DFT results

## otherwise H-covered Ge(001)-2×1, reaction SiH3Cl(g) → SiH2Cl* + H* (dissociative adsorption) at the two atoms of one dimer (bare Ge and bare Ge), 2.56 nm² cell
RPBE//r²SCAN+rVV10 results
remark: not checked against measurements
E_ads before reaction (negative = bound): 0.08 eV
reaction energy relative to the separated reactants: -0.95 eV

## Si(100)-(2×1):Br with one Br on each dimer atom, etch step Br2(g) → Br (near the surface, with no covalent bond to it) + Br (on its neighbour Si), with none of the surface's bonds parted, where Br isn't free, but shares its unpaired electron with Br, 2.9 Å away (the first reaction of Br2 near the Si-Si back bond of (*Si)2(*SiBr)SiBr), 1.18 nm² cell
HSE06-D3(BJ)//r²SCAN+rVV10 results
remark: not checked against measurements
E_ads before reaction (negative = bound): -0.28 eV

## otherwise H-covered Si(001)-2×1, reaction Ge2H6(g) → GeH3* + GeH3* (dissociative adsorption; GeH3 goes to the Si atom and GeH3 to the Ge atom) at the two atoms of one dimer (bare Si and bare Ge), 2.36 nm² cell
r²SCAN+rVV10 results
remark: not checked against measurements
E_ads before reaction (negative = bound): -0.55 eV
reaction energy for the lowest-energy site found, from separated reactants to product: -2.43 eV

## pristine β-Si3N4(10-10), etch step PF3(g) → F (on 1 Si) + PF2 (on 1 N), with the surface's N-Si and N-Si parted (PF3 breaking its P-F bond), 1.32 nm² cell
r²SCAN+rVV10 results
remark: not checked against measurements
adsorption energy E_ads before reaction (negative = exothermic): -0.88 eV
reaction energy from separated reactants to product: -4.26 eV

## bare a-HfO2 slab, etch step HBr(g) → Br (on 1 Hf) + H (on 1 O) (HBr splitting its H-Br bond, starting over Hf and O), 1.19 nm² cell
RPBE//r²SCAN+rVV10 results
remark: not checked against measurements; one patch of a glass that a learned potential made
E_ads before reaction (negative = bound): 0.11 eV
reaction energy from the separated reactants to the product: -1.43 eV

## OH/H-terminated AlN(10-10), with one OH per surface Al and one H per surface N, reaction O-H* + SiMe3(NMe2) → O-SiMe3* + HNMe2 (first ligand exchange), 0.93 nm² cell
RPBE//r²SCAN+rVV10 results
remark: not checked against measurements
E_ads before reaction (negative = bound): 0.30 eV
net reaction energy including product desorption, from separated reactants to separated products: -0.41 eV
pre-desorption reaction energy, from separated reactants to adsorbed products: 0.10 eV
energy of desorption of the gaseous product: -0.51 eV

## otherwise H-passivated 4H-SiC(0001) surface with bilayer-high steps, reaction PH3(g) → PH2* + H* (dissociative adsorption) at two neighbouring atoms of a step's edge (bare C and bare C), 2.62 nm² cell
RPBE//r²SCAN+rVV10 results
remark: not checked against measurements
E_ads before reaction (negative = bound): -0.79 eV
reaction energy relative to the separated reactants: -2.77 eV

## α-quartz SiO2(0001) surface with 9.7 geminal OH groups per nm², etch step (*O)2SiF2 + CH2F2(g) → (*O)SiF3 + *OCH2F (CH2F2 breaking the Si-O back bond), 1.44 nm² cell
rev-vdW-DF2//r²SCAN+rVV10 results
remark: not checked against measurements
adsorption energy E_ads before reaction (negative = exothermic): -0.33 eV
reaction energy from separated reactants to product: 1.47 eV
energy of reaction from isolated reactants to product at the most favorable site sampled: 0.55 eV

## β-Ga2O3(010), hydroxylated, terminal OH 5.8 nm⁻², bridging OH 5.8 nm⁻², reaction O-H* + HfCl4 → O-HfCl3* + HCl (first ligand exchange), 1.37 nm² cell
r²SCAN+rVV10 results
remark: not checked against measurements
E_ads before reaction (negative = bound): -2.58 eV
net reaction energy including product desorption, from separated reactants to separated products: -0.76 eV
E_rxn at the most stable site found (separated products vs. separated reactants): -2.04 eV
pre-desorption reaction energy, from separated reactants to adsorbed products: -0.98 eV
energy of desorption of the gaseous product: 0.22 eV

## hydroxylated monoclinic ZrO2(-111), with 2.3 terminal OH, 2.3 bridging OH and 2.3 H2O per nm², reaction O-H* + HfCl4 → O-HfCl3* + HCl (first ligand exchange), 1.33 nm² cell
HSE06-D3(BJ)//r²SCAN+rVV10 results
remark: not checked against measurements; includes a rearrangement of the surface; other bonds change too
adsorption energy E_ads of the reactant (negative = exothermic): -3.07 eV

## β-ZrF4(100), ligand transfer F* + TiCl4 → Cl* + TiFCl3, which hands Cl to a top Zr atom (originally bonded to 6 F), 1.54 nm² cell
ωB97M-V//r²SCAN+rVV10 results
remark: not checked against measurements
E_ads before reaction (negative = bound): -0.94 eV
reaction energy ΔE = E(separated products) − E(separated reactants): 0.03 eV
energy of the adsorbed product state with respect to the separated reactants: -0.58 eV
ΔE_des of the gaseous product: 0.61 eV

## hydroxylated α-Al2O3(0001), with 5.1 terminal OH and 5.1 bridging OH per nm², reaction O-H* + HfCl4 → O-HfCl3* + HCl (first ligand exchange), 1.37 nm² cell
rev-vdW-DF2//r²SCAN+rVV10 results
remark: not checked against measurements; includes a rearrangement of the surface; other bonds change too
adsorption energy E_ads of the reactant (negative = exothermic): -1.83 eV

## hydroxylated anatase TiO2(001), with 4.7 terminal OH per nm², reaction O-H* + Ti(OiPr)4 → O-Ti(OiPr)3* + iPrOH (first ligand exchange), 1.28 nm² cell
r²SCAN+rVV10 results
remark: not checked against measurements
E_ads before reaction (negative = bound): -1.58 eV
net reaction energy including product desorption, from separated reactants to separated products: -0.55 eV
E_rxn at the most stable site found (separated products vs. separated reactants): -1.26 eV
pre-desorption reaction energy, from separated reactants to adsorbed products: -1.48 eV
energy of desorption of the gaseous product: 0.92 eV

## otherwise H-terminated GaN(0001), reaction H2(g) + C2H5* → H* + C2H6(g) (exchange with a surface group; the molecule's H atom bonds to the surface group's C atom, and the rest of the molecule stays on the surface) at a surface Ga atom, H on three top atoms in four, a neighbouring Ga bears H, 1.05 nm² cell
ωB97M-V//r²SCAN+rVV10 results
remark: not checked against measurements
E_ads before reaction (negative = bound): -0.26 eV
net reaction energy including product desorption, from separated reactants to separated products: -0.03 eV
pre-desorption reaction energy, from separated reactants to adsorbed products: -0.54 eV
energy of desorption of the gaseous product: 0.51 eV

## amorphous InGaZnO4 surface bearing 6.9 OH groups per nm², reaction O-SiH3* + H2O → O-SiH2(OH)* + H2 (co-reactant's ligand exchange; following O-H* + SiH3(NiPr2) → O-SiH3* + HNiPr2; the grafted Si is bonded to one O of the surface), 1.16 nm² cell
RPBE//r²SCAN+rVV10 results
remark: not checked against measurements; one patch of a glass that a learned potential made
E_ads before reaction (negative = bound): -0.20 eV
net reaction energy including product desorption, from separated reactants to separated products: -0.23 eV
E_rxn at the most stable site found (separated products vs. separated reactants): -0.80 eV
pre-desorption reaction energy, from separated reactants to adsorbed products: -0.21 eV
energy of desorption of the gaseous product: -0.03 eV

## hydroxylated wurtzite ZnO(0001) with 5.6 bridging OH/nm², reaction O-H* + SiH2Cl2 → O-SiH2Cl* + HCl (first ligand exchange), 1.08 nm² cell
r²SCAN+rVV10 results
remark: not checked against measurements; a more strongly bound state lies off this path; the polar slab has an unscreened field
E_ads before reaction (negative = bound): -1.57 eV